DFT results

amorphous InGaZnO4 of low density (5.53 g/cm³), nearest metal to an H on metal at an O vacancy holding one H (charge -1; with two electrons trapped on metals); HSE06 ΔSCF on r²SCAN geometries (remark: not checked against measurements; a learned potential made the glass; some sites may ionize in a larger cell; some sites aren't minima in HSE06; most sites are probably less stable than at charge +1); In 3d binding energy shift scatter (1σ, 4 sites where the selected atom is In) 0.14 eV
gas-phase dissociation Sb(tBu)Cl2⁻ → SbCl2 + tBu⁻; ωB97M-V//ωB97X-D3(BJ) (remark: not checked against measurements); 0 K dissociation energy 3.83 eV
wurtzite AlN (P63mc), Zr on Al's site next to a vacancy of N, charge -1, spin 1/2, about Cs symmetry; r²SCAN on HSE06 geometries; total spin-up minus spin-down population of the Al atoms 0.41 electrons; total spin-up minus spin-down population of the N atoms 0.24 electrons; total spin-up minus spin-down population of the Zr atoms 0.35 electrons
H2O2 on clean In0.5Ga0.5As(110), molecular adsorption, coverage 0.69 nm⁻²; r²SCAN+rVV10 (remark: the alloy is an ordered stand-in; at best metastable, as a reacted form is lower in r2SCAN+rVV10); adsorption-induced deformation energy of the surface 0.13 eV; adsorbate deformation energy 0.14 eV; interaction energy of adsorbate and substrate frozen in their adsorbed geometries -1.18 eV; ΔEc,nl on adsorption (nonlocal dispersion term) -0.16 eV; ΔE_ZPE on adsorption 0.04 eV; highest adsorbate harmonic frequency 3346 cm^-1
beta-Si3N4, aluminum-for-silicon substitution paired with a vacant nitrogen site, on N bonded to 3 Si at 1.73 Å on average, magnetization 1 μB per cell at charge +1 and 0 μB per cell at charge 0; DFT (r2SCAN) (remark: one charge is never the lowest (negative U); one charge would lose its carrier to a band; such energies were too low in their lab check); vertical transition energy for radiative electron capture, initial charge state +1 3.48 eV; vertical valence-band-to-defect transition energy, initial charge +1 1.51 eV
regular As–As bond with an extra S near the interface of As-terminated In0.5Ga0.5As(001) capped by Al2O3, depth 1.2 Å in the In0.5Ga0.5As, upper As-terminated (001) face against Al2O3, interface 1; hybrid DFT (HSE06) (remark: one site in one model; one charge is only metastable; the passivant doesn't stay bonded at the defect; includes a wider rearrangement of the stack; this method missed its lab check); (+2/+1) charge transition level above the VBM of In0.5Ga0.5As -0.27 eV; (0/-1) charge transition level above the VBM of In0.5Ga0.5As 1.05 eV; (0/-2) charge transition level above the VBM of In0.5Ga0.5As 0.86 eV
monoclinic ZrO2(-111) hydroxylated to 4.5 bridged OH groups/nm², surface O atom (bonded to 3 Zr, and to Hf of the adsorbate; 1.0 Å below the adsorbate-free surface's top heavy atom; one of 2 alike) beside the adsorbed product of the step O-H* + O-Hf(NEtMe)3* → (O)2Hf(NEtMe)2* + HNEtMe (earlier: Hf(NEtMe)4 binds at O-H and loses NEtMe as HNEtMe), 0.75 nm⁻² coverage; PBEsol ΔSCF on r²SCAN+rVV10 geometries (remark: its lab check passed, but had no case like this; the product may have lower forms); O 1s binding energy (referenced to the vacuum level of the adsorbate-free surface, calibrated to one measured line) 534.45 eV; O 1s BE shift from the substrate signal -0.37 eV
NiSi (Pnma), free-standing 1.28 nm thick (100) film, 20 atomic layers, both faces Si-terminated and cut 0.87 Å above the next Ni layer, with 5.4 N atoms/nm² adsorbed in an ordered layer on the top face, 300 K, current along [010], by projection on atomic spheres; DFT (r2SCAN) (remark: partly reconstructed from the ideal cut; magnetic here, unlike the bulk, perhaps spuriously; functionals differ widely on its moments); ballistic conductance projected onto layer 6 from the top (Ni), normalised to the total 5.4 %; ballistic conductance projected onto layer 7 from the top (Ni), normalised to the total 5.6 %; ballistic conductance projected onto layer 8 from the top (Si), normalised to the total 1.4 %; ballistic conductance projected onto layer 9 from the top (Si), normalised to the total 1.5 %; ballistic conductance projected onto layer 10 from the top (Ni), normalised to the total 5.9 %; ballistic conductance projected onto layer 11 from the top (Ni), normalised to the total 5.6 %
bare Ge(100), with buckled dimers (p(2×2)), C atom (bonded to 3 H and S) of intact adsorbed MeSH, coverage 0.78 per nm²; r²SCAN on r²SCAN+rVV10 geometries; ground-state Bader charge of C -0.16 e
α-Al2O3 (R-3c), Ga on Al's site next to Si on Al's site, charge +1; DFT (r2SCAN) (remark: such values missed their lab check); initial-state ΔBE(O 1s) vs. defect-free crystal (single atom at r = 0.8 Å from defect center) 0.88 eV; initial-state ΔBE(O 1s) vs. defect-free crystal (single atom at r = 2.0 Å from defect center) 0.42 eV; initial-state ΔBE(O 1s) vs. defect-free crystal (single atom at r = 2.1 Å from defect center) 0.61 eV; initial-state ΔBE(O 1s) vs. defect-free crystal (single atom at r = 2.2 Å from defect center) 0.92 eV; initial-state ΔBE(O 1s) vs. defect-free crystal (single atom at r = 2.5 Å from defect center) 0.88 eV; initial-state ΔBE(O 1s) vs. defect-free crystal (single atom at r = 2.7 Å from defect center) 0.47 eV
diamond(111), with one H on each top C atom, etch step (*C)3CH + NF2(g) → (*C)3C• + NHF2(g) (NF2• taking H), 0.88 nm² cell; r²SCAN+rVV10; N-H distance at the transition state (a bond that the reaction forms) 1.21 Å; carbon–hydrogen separation in the transition state for the bond that breaks 1.51 Å; lower bound on the magnitude of the TS imaginary frequency 1252 cm^-1
cubic BAs (F-43m, #216), nitrogen on the arsenic sublattice at the As-core 30° Shockley partial dislocation, Burgers vector 1/6⟨112⟩, line along ⟨110⟩, glide plane (111), core structure: glide set, with its core atoms paired along the line, one defect per 13.5 Å of line; dielectric-dependent r²SCAN hybrid on r²SCAN geometries (remark: the same calculation in r2SCAN missed its lab check in Si; includes the potential of a charged line, which depends on the cell); defect–dislocation interaction energy at EF = Eg/2 above the VBM, attraction counted as positive, charge -2 at the core and 0 in bulk 2.21 eV
amorphous In-Ga-Zn oxide (In:Ga:Zn = 3:1:1), O atom (bonded to 3 In and 1 Zn; 3.91 Å from the defect) at an O vacancy holding one H (charge -1; as H on metal; the missing O was bonded to 2 In and 2 Zn; nearest metals Zn at 1.7 Å, In at 1.9 Å, Zn at 2.2 Å, In at 2.4 Å and Zn at 3.3 Å); LAK on r²SCAN geometries (remark: such values missed their lab check; a learned potential made the glass; it may ionize in a larger cell; metals trap two of the electrons, and in HSE06 such forms are almost never as stable as charge +1); NQCC C_Q for ¹⁷O -0.75 MHz
amorphous In-Ga oxide (In:Ga = 1:2), O atom (bonded to 3 Ga at 1.85 to 1.95 Å), defect-free, quenched sample 3; r²SCAN with semicore states (remark: such values missed their lab check; a learned potential made the glass); NQCC C_Q for ¹⁷O 6.02 MHz
Cu at the coincidence interface of Ir(111) with TiN(001), one solute atom per 1.02 nm², matched at 16:11 surface cells, rotated by 4.3°, TiN strained by 3.6% and 0.3%; DFT-PBEsol (remark: not checked against measurements; an idealized interface, with no sites tried inside the TiN); impurity segregation energy from substitutional solution in bulk iridium, energetically most favourable site (negative if bound) -0.43 eV
hexagonal SiC (P63mc, #186), Mg_Si at the C core of the vacancy-type Frank partial, 4H polytype, b = 1/4[0001], line direction ⟨11-20⟩, fault plane (0001), lowest-energy core found, one defect every 12.3 Å along the line; DFT (r2SCAN); distance between magnesium and its closest atom in the bulk, charge -2 2.08 Å; Löwdin atomic charge on Mg in the bulk (q = -2) 1.58 e
AgScP2Se6 (monolayer, CuInP2S6-type), relaxed from polar initial geometry, dipole pointing upward; PBEsol with spin-orbit coupling (remark: not checked against measurements; it has no polar well); VBM at Γ relative to the vacuum level above -5.574 eV; K-point conduction-band minimum (CBM) measured from the upper-surface vacuum level -4.098 eV
cubic CoSi2 (Fm-3m, #225), interstitial phosphorus, minimum-energy P_Co kick-out configuration, P adjacent to 1 Co and 8 Si, Co host atoms displaced from lattice sites, P delivered from PH3 with release of H2; DFT (r2SCAN) (remark: not checked against measurements); E_sol (no ZPE) 1.19 eV; E_sol (with ZPE) 1.01 eV
gas-phase reaction Hf(CH3O)(MeCp)2(CH3) + cyclo[OSiH2OSiH2OSiH2] → Hf(OSiH2OSiH2OSiH2(cyclo[C(CH3)CHCHCHCH]))(CH3O)(MeCp)(CH3), second reactant: a molecular model of a siloxane ring of three Si; surface modeled: silica; ωB97X-D3(BJ); length of the reacting Hf–C bond in the first reactant 2.50 Å; Mayer bond order of the reacting Hf-C bond in the first reactant 1.63; q_Hirshfeld(Hf) in the first reactant 0.56 e; length of the silicon–oxygen bond that reacts in the second reactant 1.64 Å; second-reactant Mayer bond order for the Si–O bond that undergoes reaction 1.11; Hirshfeld atomic charge of Si at the reaction center in reactant 2 0.51 e
α-cristobalite SiO2(101) with 4.9 single silanols per nm², reaction O-AlMeCl* + N2H4 → O-AlCl(NHNH2)* + CH4 (co-reactant's ligand exchange; following O-H* + AlMe2Cl → O-AlMeCl* + CH4; the grafted Al is bonded to one O and one OH of the surface), 1.63 nm² cell; rev-vdW-DF2//r²SCAN+rVV10 (remark: not checked against measurements); energy of reaction ΔEr (reactants and products both separated) -0.74 eV; ΔE_rxn (separated reactants → separated products, best site found) -1.22 eV; energy of reaction with all products still adsorbed, relative to the isolated reactants -0.91 eV; desorption energy of the gas-phase product 0.17 eV
cubic Y2O3, germanium-for-yttrium substitution paired with a native oxygen interstitial, charge +2, spin 1/2, on the Y site with 6 O at a mean 2.28 Å, about C1 symmetry, nucleus: O with 3 Y at 2.26 to 2.35 Å and 1 O at 2.58 Å, with the most spin; hybrid DFT (HSE06); ¹⁷O principal hyperfine coupling constant (smallest in magnitude) 79.8 MHz; intermediate-magnitude principal value of the ¹⁷O hyperfine tensor 81.2 MHz; ¹⁷O A-tensor eigenvalue of largest magnitude -288 MHz; core-polarization contribution to the ¹⁷O isotropic hyperfine coupling constant 105 MHz
H abstraction from CH3CH2OH* to give CH3CHOH* and H* on Mo(110) bearing 1.7 PhEt per nm², 1.75 nm² cell, PhEt: ethylbenzene; optB88-vdW//rev-vdW-DF2 (remark: the same calculation in rev-vdW-DF2 missed its lab check on clean surfaces' barriers; the search may have missed a lower arrangement of the layer; any barrier to entering the layer is left out); transition-state energy relative to the gas-phase reactant -0.05 eV
cubic RuAl (Pm-3m, #221), molybdenum diffusing by the vacancy mechanism, initial Mo substitution on the Ru sublattice with an Ru vacancy, most stable pair places Mo on an Al site, chemical-potential bounds set by the pure elements or zero vacancy formation energy, no other compounds considered; PBEsol on r²SCAN geometries (remark: the same calculation in r2SCAN missed its lab check; an upper bound; diffusion in real samples may be far faster); activation energy for diffusion including vacancy formation in the ruthenium-rich limit 4.03 eV; activation energy for diffusion including vacancy formation in the aluminum-rich limit 2.78 eV
non-crystalline In-Zn oxide of metal composition In:Zn = 1:2, O atom (neighbours Zn at 1.93 Å (which has 4 O), Zn at 1.96 Å (4 O), In at 2.16 Å (6 O), Zn at 2.28 Å (5 O); 3.98 Å from the defect) at an O vacancy (charge 0; the missing O was bonded to 1 In and 3 Zn; nearest metals Zn at 1.5 Å, Zn at 1.7 Å, Zn at 1.8 Å, In at 2.8 Å and In at 2.9 Å); r²SCAN ΔSCF (remark: not checked against measurements; a learned potential made the glass); ΔEB(O 1s) with respect to the pristine-film O average -0.15 eV